Simulation summary

ordered Hf<sub>0.5</sub>Zr<sub>0.5</sub>O<sub>2</sub> in Pc, H<sub>i</sub>–La<sub>Zr</sub> pair, polar orthorhombic phase, Hf and Zr in alternate (001) planes, charge -1, spin 1/2, about C1 symmetry, nucleus: O with 2 Hf at 2.13 to 2.19 Å and 2 Zr at 2.14 to 2.18 Å, 2.18 Å from the atom with the most spin / r²SCAN on HSE06 geometries (remark: this charge is never the stable one; in a test radical the isotropic part was over 25% off the all-electron value) / ¹⁷O hyperfine coupling (A<sub>xx</sub> + A<sub>yy</sub> + A<sub>zz</sub>)/3: -6.80 MHz / A<sub>dip</sub>(¹⁷O) (A∥ = A<sub>iso</sub> + 2A_dip): -6.22 MHz
baddeleyite-type hafnia, Cu<sub>i</sub>–Mg<sub>Hf</sub> pair, charge +2, spin 1/2, about C1 symmetry, nucleus: O with 1 Cu at 1.81 Å, 2 Hf at 2.17 to 2.27 Å and 1 Mg at 2.23 Å, 2.71 Å from the atom with the most spin / PBEsol on HSE06 geometries / ¹⁷O hyperfine coupling (A<sub>xx</sub> + A<sub>yy</sub> + A<sub>zz</sub>)/3: -13.0 MHz / A<sub>dip</sub>(¹⁷O) (A∥ = A<sub>iso</sub> + 2A_dip): -11.3 MHz / e²qQ/h for ¹⁷O: -6.84 MHz / Voronoi atomic spin population ρ: 0.071 electrons
magnesia, Nb<sub>Mg</sub> center, charge +2, spin 1/2, about D4h symmetry, nucleus: O with 1 Nb at 2.09 Å and 5 Mg at 2.15 to 2.17 Å, 2.09 Å from the atom with the most spin, mean of 4 alike / r²SCAN on HSE06 geometries (remark: in a test radical the isotropic part was over 25% off the all-electron value) / ¹⁷O hyperfine coupling (A<sub>xx</sub> + A<sub>yy</sub> + A<sub>zz</sub>)/3: -6.83 MHz / A<sub>dip</sub>(¹⁷O) (A∥ = A<sub>iso</sub> + 2A_dip): -7.73 MHz
monoclinic zirconium dioxide in P2<sub>1</sub>/c, Mn<sub>Zr</sub> center, charge -2, spin 5/2, about C1 symmetry, nucleus: O with 2 Zr at 1.98 to 2.07 Å and 1 Mn at 2.12 Å, 2.12 Å from the atom with the most spin / DFT-HSE06 / ¹⁷O hyperfine coupling (A<sub>xx</sub> + A<sub>yy</sub> + A<sub>zz</sub>)/3: -7.39 MHz / A<sub>dip</sub>(¹⁷O) (A∥ = A<sub>iso</sub> + 2A_dip): -0.97 MHz / e²qQ/h for ¹⁷O: -0.73 MHz / electric field gradient asymmetry parameter: 0.51 / Voronoi atomic spin population ρ: 0.046 electrons / l = 0 projected spin population in the atom's PAW sphere: 0.004 electrons